DFT-PBEsol gives the neutral V_Mg defect in Ag2Ga5Mg (space group Pbam, #55) (32 atoms per supercell, pure elements as reference) an E_form of 0.72 eV.
r2SCAN+rVV10 predicts that a neutral Sn vacancy in SnSi3 (space group Cm) (40-atom cell) has a calculated highest occupied to lowest unoccupied eigenvalue gap of 0.000 eV.
DFT (r2SCAN) predicts that AlGaHf2Pt12 (space group I4/mmm, #139) has an average volume per atom of 15.5 Å^3/atom.
hybrid DFT (HSE06) gives the neutral Bi_Sb defect in BiSbSc2 (space group R-3m, #166) (28 atoms per supercell, pure elements as reference) (remark: doubtful: it includes the strain energy of another functional's geometry) an E_form of 0.55 eV.
r2SCAN+D3(BJ) predicts that Pt3TeS5 (space group Cm) has a density of states within about 0.4 eV of the Fermi energy of 0.150 states/eV per atom.
r2SCAN+rVV10 predicts that the neutral Al_In defect in ordered In0.5Al0.5S (space group Pnma, #62) (32 atoms per supercell, pure elements as reference) has an E_form of 0.90 eV.
DFT (r2SCAN) gives the Mo_Nb defect (site 3 of 4) in IrNb4Pd3Si4 (space group Pm, #6) (sublattice concentration 1/8) a length of lattice vector a of 6.427 Å, a lattice constant b of 3.767 Å, a cell length c of 7.387 Å, an average distance from the dopant site to its 13 nearest neighbors of 2.876 Å and a ΔV_atom/V_atom of -0.591 %.
DFT-PBEsol gives a (100)-oriented surface of CS5Y5 (space group C2/m, #12) (thickness t = 11.5 Å) a density of states within about 0.2 eV of the Fermi energy of 0.202 states/eV per atom.
DFT-PBEsol gives a (11-20)-oriented surface of Cl6KLiPd (space group P312, #149) (thickness t = 6.3 Å) an E_vac − E_VBM of 7.10 eV.
hybrid DFT (HSE06) predicts that the Nb_Ti defect in C6Mo3Si2Ti (space group P3m1, #156) (sublattice concentration 1/4) has a density of states within about 0.4 eV of the Fermi energy of 0.313 states/eV per atom.
DFT (r2SCAN) gives the Ge_Al defect in AlH6IO4 (space group C2/c, #15) (sublattice concentration 1/4) an energy of substitution of 6.42 eV.
hybrid DFT (HSE06) gives the neutral B_i defect in C2Hf3Sn MAX phase (simulation box of 36 atoms) a density of states within about 0.4 eV of the Fermi energy of 0.247 states/eV per atom.
DFT-PBEsol predicts that a (010)-oriented surface of Al3Zn (space group C2/m, #12) (thickness t = 8.4 Å) has a work function Φ of 3.92 eV.
DFT (r2SCAN) predicts that Co3Mo4NiRh8 (space group Cm, #8) has a density of states within about 0.4 eV of the Fermi energy of 0.705 states/eV per atom, a spin polarisation of the electronic states near the Fermi level of -1.44 %, a max. atomic spin moment ms of 1.670 μB and an energy of mixing ΔE_mix (reference states: MoRh2Co and MoRh2Ni, both in space group Amm2) of 2.011 meV atom⁻¹.
hybrid DFT (HSE06) gives Ga substituting for In (8-fold site) in Ca3Zn8In3 (space group C2/m) (1 in 6) an energy of substitution of 0.00 eV.
DFT (r2SCAN) predicts that the Mg_Ti defect in SbTa2Ti (space group P42/mmc, #131) (sublattice concentration 1/8) has an energy of substitution of 1.28 eV.
HSEsol predicts that CdGa11Sc4 (space group Amm2, #38) (short dopant–dopant distance) has a density of states within about 0.4 eV of the Fermi energy of 0.287 states/eV per atom.
vdW-DF-cx gives the neutral B_i defect in CNTaTi (space group R3m, #160) (28 atoms per supercell, pure elements as reference) (remark: doubtful: it includes the strain energy of another functional's geometry) an E_form of 3.48 eV.
SevenNet-l3i5 (machine-learned potential) gives the neutral V_Ta defect in Co7Ta (space group Fm-3m, #225) (supercell size: 32 atoms, chemical potential limit: Ta-rich) an E_form of 0.99 eV.
hybrid DFT (HSE06) gives a (11-20)-oriented surface of InO3Sc (space group R3m, #160) (thickness t = 3.4 Å) an E_vac − E_VBM of 6.67 eV.
PET-OMat-S (machine-learned potential) predicts that MnS3SeY2 (space group R-3m, #166) has an average volume per atom of 25.1 Å^3/atom.
DFT-PBEsol gives the neutral He_i defect in Cd11Eu (space group I41/amd, #141) (simulation box of 24 atoms) (remark: doubtful) a density of states within about 0.4 eV of the Fermi energy of 0.574 states/eV per atom.
rVV10 predicts that the neutral V_S defect (next to 1 Nb and 2 Sn) in MoNbS8Sn2 (space group Pmm2, #25) (simulation box of 24 atoms) has a density of states within about 0.4 eV of the Fermi energy of 0.273 states/eV per atom.
DFT (r2SCAN) gives the neutral V_Ti defect (site 1 of 2) in HfO6Ti2 (space group Cm, #8) (simulation box of 36 atoms) a mean outward displacement of first-shell atoms from the defect site of 0.227 Å and a maximum displacement of a host atom from its unrelaxed position of 0.556 Å.
hybrid DFT (HSE06) predicts that KO6Ru2Sc (space group Imm2, #44) (remark: doubtful: the run may have ended in a false, metastable or unconverged electronic or spin state) has a density of states within about 0.4 eV of the Fermi energy of 0.179 states/eV per atom and a spin polarisation of the electronic states near the Fermi level of -100 %.
MACE-MPA-0 (machine-learned potential) gives the O_N defect (site 4 of 4) in N2ScY (space group Cmmm, #65) (sublattice concentration 1/24) an energy of substitution of -3.54 eV.
PET-MAD-S 1.6 (machine-learned potential) predicts that the neutral V_Ga defect in Ga2La6NO (space group Fm-3m, #225) (30 atoms per supercell, pure elements as reference) has an E_form of 2.50 eV.
hybrid DFT (HSE06) gives In substituting for Pb (site 3 of 3) in Pb4SSe3 (space group Pmm2) (6.25% In) a calculated highest occupied to lowest unoccupied eigenvalue gap of 0.000 eV.
r2SCAN-L gives the F_N defect in CN2Nb2W (space group P-6m2, #187) (sublattice concentration 1/8) (remark: doubtful: it includes the strain energy of another functional's geometry) an energy of substitution of 1.63 eV.
DFT-PBEsol gives a (010)-oriented surface of Ba4I4Te (space group C2/m, #12) (thickness t = 9.7 Å) a calculated energy band gap of 0.00 eV.
hybrid DFT (HSE06) predicts that a (001)-oriented surface of Ca2F8Rh (space group C2/m, #12) (thickness t = 8.5 Å) has a mean NN distance of 1.984 Å, a height difference between the highest and lowest nuclei in the film of 6.944 Å and a shortest interatomic distance of 1.858 Å.
optB86b-vdW gives a neutral Pd vacancy (next to 6 Pd and 8 Sc) in MgSc2Pd3 (space group P4/mmm) (24-atom cell) a density of states within about 0.4 eV of the Fermi energy of 0.600 states/eV per atom.